formula, case, method, remark, result
splitting of the Ge-Ge bond by NH3 under aqueous conditions in the Ge(GeH3)(OH)2-GeH3 cluster representing germanium, "1 M etchant, +3 explicit H2O, direct reaction, no adduct formed", ωB97M-V/SMD//B3LYP-D4, this method missed its lab check; ωB97M-V's barriers for Ge and SiGe are far above those from measured etch rates, Δ‡G at 25 °C (greatest increase from the reactants or any preceding local minimum) 131.7 kJ mol⁻¹; log10 of the Eyring rate constant per bond (s⁻¹) at 25 °C and 1 M etchant -10.3; log_10 of the per-bond second-order Eyring rate constant (M⁻¹ s⁻¹) at 25 °C in the dilute limit -10.3
a-InGaZnO4, "O atom (bonded to 1 In, 1 Ga and 2 Zn; 3.15 Å from the defect) at an O vacancy holding two H (charge +2; as one H on metal and a hydroxyl; the missing O was bonded to 1 Ga and 3 Zn; nearest metals Zn at 1.8 Å, Zn at 1.9 Å, Zn at 2.7 Å, Ga at 3.1 Å and In at 3.4 Å)", LAK on r²SCAN geometries, "such values missed their lab check; a learned potential made the glass; the sign means little, as η is near 1", ¹⁷O quadrupole coupling C_Q (eQV_zz/h) 1.87 MHz
D022 Al3Nb(112) / 7.3 O atoms per nm² / D022 Al3Nb(112) junction, "stack given from the bottom upwards, close-packed rows parallel, two leads in alignment", DFT-r2SCAN, an idealized interface, closest O-Al approach 1.76 Å; closest O-Nb approach 2.19 Å
one Si atom filling a single Rh vacancy 0.2 Å beneath the Al/Rh-terminated (110) facet of RhAl, -, rev-vdW-DF2, this method missed its lab check on pure metals, energy to replace one rhodium atom with silicon using the elemental solids as reservoirs 1.56 eV; energy of segregation from the corresponding site 4.3 Å deep to this site (negative if favorable) -1.89 eV